DFT results

When a 5-layer stack of MoS2 in AbA BcB CbC BcB AbA stacking (sites lettered from the bottom, anions in capitals) is calculated with r2SCAN+rVV10 (remark: not checked against measurements), the calculated energy gap is 1.10 eV. When hafnium-doped wurtzite GaN (18.8% of the cation sites) with 6.25% compensating cation vacancies (stress-free, one quasi-random Ga36Hf9N48 cell, single domain) is calculated with DFT-PBEsol (remark: the same calculation in r2SCAN+rVV10 missed its lab check), the piezoelectric coefficient d31 is -3.4 pm/V and the piezoelectric coefficient d15 is -4.0 pm/V. We ran RPBE on rescaled rev-vdW-DF2 geometries on one silver atom incorporated on the titanium sublattice of Al3Ti at 1.3 Å below the aluminum-terminated (110) face (Ag relaxes off the site) (remark: the same calculation in rev-vdW-DF2 missed its lab check on pure metals) and found that its substitutional formation energy E_form (Ag supplied by solid silver, Ti removed to solid titanium) is 1.41 eV and its E_seg (vs. equivalent site 4.0 Å deep, negative when this site is preferred) is -0.05 eV. When an O atom (bonded to 1 In, 1 Ga and 1 Zn at 1.82 to 2.05 Å) in amorphous InGaZnO4 of low density (5.24 g/cm³) (defect-free, quenched sample 7) is calculated with LAK on r2SCAN geometries (remark: such values missed their lab check; a learned potential made the glass), the oxygen-17 quadrupolar coupling C_Q is 4.45 MHz. We ran r2SCAN + SOC + Boltzmann transport with a constant mean free path on Hf2Ag (I4/mmm) (r2SCAN structure) (remark: the same calculation in r2SCAN missed its lab check) and found that its low-field ordinary Hall constant at 295 K for a field applied along the a direction (positive if hole-like) is 6.03 ×10⁻¹⁰ m³/C, its low-field ordinary R_H (295 K, H ∥ c) is 3.06 ×10⁻¹⁰ m³/C and its ordinary R_H at 295 K (low-field limit, directional average, negative if electron-like) is 5.04 ×10⁻¹⁰ m³/C. We ran PBEsol on HSE06 geometries on F on O's site next to P on Si's site in alpha-quartz SiO2 (P3221) (charge -1, spin 1/2, about C1 symmetry, nucleus: O with 1 Si at 1.60 Å and 1 P at 1.74 Å, 1.74 Å from the atom with the most spin) (remark: this charge is never the stable one) and found that its ¹⁷O A_iso is -127 MHz, its oxygen-17 anisotropic hyperfine constant b, defined by A∥ = a + 2b is -17.4 MHz, its C_Q(¹⁷O) is -5.76 MHz and its net spin within the atom's Voronoi cell is 0.119 electrons. We ran r2SCAN+rVV10 on a Cl atom (in C2H6ClSi; bonded to Si, and to Al of the surface) of reacted SiMe2Cl2 (split into C2H6ClSi (on Al and Ni) and Cl (on Al and Ni)) on clean (110)-oriented NiAl surface (coverage 1.08 per nm²) (remark: other products may be lower) and found that its bonded Cl–Si distance is 2.24 Å, its Cl–Al bond length to the surface is 2.46 Å and its height above the topmost non-hydrogen atom of the adsorbate-free surface is 2.6 Å. We ran r2SCAN ΔSCF on a Ta atom (bonded to 1 O at 2.02 Å and 5 N at 2.14 to 2.34 Å; bonded to the added O; 4.3 Å into the electrode from the electrode's outer plane) at interstitial O (3.3 Å into the electrode from the electrode's outer plane) in a stack of TaN(001)/a-Al2O3/TaN(001) stack with 4.8 extra O atoms per nm² (remark: atoms' shifts narrowly missed their lab check; one small model of the interface; the stack has a lower, rebuilt form; includes a wider rearrangement of the stack) and found that its Ta 4f binding energy relative to gas-phase TaF5 (solid referenced to the Fermi level, gas to the vacuum level) is -11.80 eV and its Ta 4f XPS peak shift on the binding-energy scale, measured from the mean position inside the defect-free electrode is -0.06 eV. We ran PBEsol ΔSCF on r2SCAN+rVV10 geometries on a C atom (bonded to 3 C and Ru; one of 2 alike) of intact adsorbed Ru(EtCp)2 on bare alpha-Al2O3 (0001) (coverage 0.73 per nm²) (remark: not checked against measurements) and found that its core-level C 1s binding-energy shift (relative to C bonded to 3 C and Ru in gaseous Ru(EtCp)2) is 0.36 eV. We ran HSE06 on r2SCAN geometries on an O atom (bonded to 3 In and 1 Zn; 3.30 Å from the defect) at an O vacancy holding one H (charge +1; as H on metal; the missing O was bonded to 2 In and 2 Ga; nearest metals Ga at 1.8 Å, Ga at 2.0 Å, In at 2.3 Å, In at 2.4 Å and Ga at 3.4 Å) in amorphous indium gallium zinc oxide with an atomic ratio of In:Ga:Zn = 4:1:1 (remark: such values missed their lab check; a learned potential made the glass) and found that its oxygen-17 quadrupolar coupling C_Q is -2.30 MHz. When Co on Mo's site in free-standing monolayer 2H-MoSe2 is calculated with DFT-HSE06 (remark: such sites, shapes and spins missed their lab check), the Bader partial charge on the Co atom, cell charge -2 is 0.82 e. We ran HSE06 (partly with r2SCAN force constants) + T-matrix on the point defect Gd_C in C (Fd-3m) (charge -1) (remark: not checked against measurements; from a small supercell, whose images affect the defect strongly) and found that its frequency of resonant phonon scattering is 3.2 THz.